{"formula": "Hf₃TiRh₄P₄", "sg": "P-43m, no. 215", "case": "in the Hf₃TiRh₄As₄ lattice", "xc": "DD-r²SCANH", "calculated bandgap energy [eV]": 1.43}
{"formula": "Ta₄NbWC₃", "sg": "P3m1, no. 156", "xc": "HISS", "average volume per atom [Å^3/atom]": 13.4}
{"formula": "GaAl₂P₃", "sg": "Imm2, no. 44", "case": "under uniaxial strain of -1% in the [100] direction", "xc": "DFT-PBEsol", "E_strain [meV/atom]": 0.857, "applied uniaxial stress (σ > 0 for tension) [GPa]": -1.309}
{"formula": "Rb₂BiSbO₄", "sg": "C2, no. 5", "xc": "PBEsol+D3(BJ)", "calculated bandgap energy [eV]": 1.99}
{"formula": "TaWCSe₂", "sg": "P3m1, no. 156", "xc": "r²SCAN+rVV10", "enthalpy of formation [eV/atom]": -0.56}
{"formula": "NaGaGe", "sg": "P6₃/mmc, no. 194", "xc": "SevenNet-0+D3(BJ) (machine-learned potential)", "remark": "doubtful: it relaxed to a cell whose proportions differ from the given one's by over 8%", "elastic constant C44 [GPa]": 11.72, "Poisson's ratio (Hill)": 0.330, "speed of sound (longitudinal, polycrystalline) [km s⁻¹]": 3.538, "v_t (polycrystal) [km s⁻¹]": 1.784, "elastic-constant Debye temperature T_D [K]": 212.6}
{"formula": "Ca₂Co₃Cu", "sg": "R-3m, no. 166", "xc": "DFT-PBEsol", "v_t (polycrystal) [km s⁻¹]": 2.777, "elastic-constant Debye temperature T_D [K]": 373.2}
{"formula": "CdZn6Se7", "sg": "R3m", "xc": "Stillinger-Weber (force field)", "Hill shear modulus [GPa]": 28.44, "Hill-averaged Young's modulus [GPa]": 74.09, "elastic constant C11 [GPa]": 108.4, "elastic constant C12 [GPa]": 45.29, "elastic constant C13 [GPa]": 39.36, "elastic constant C33 [GPa]": 99.21}
{"formula": "NiO₂F₂", "sg": "P-1, no. 2", "case": "under uniaxial strain of +2.4% in the [010] direction, other dimensions fixed", "xc": "hybrid DFT (HSE06)", "calculated min. direct gap [eV]": 2.172}
{"formula": "LaBiO₄", "sg": "I4₁/a, no. 88", "xc": "SevenNet-l3i5 (machine-learned potential)", "average volume per atom [Å^3/atom]": 15.3}
{"formula": "C11b Cr2Al", "sg": "I4/mmm", "case": "+1.6% biaxial strain in the (110) plane", "xc": "DFT (r2SCAN)", "average volume per atom [Å^3/atom]": 12.6}
{"formula": "ordered Cd₀.₅Hg₀.₅S", "sg": "R3m, no. 160", "case": "external pressure of 4.5 GPa", "xc": "DFT (r2SCAN)", "minimum optical phonon frequency ω_min at the Γ point (imaginary modes negative) [cm-1]": 11.92}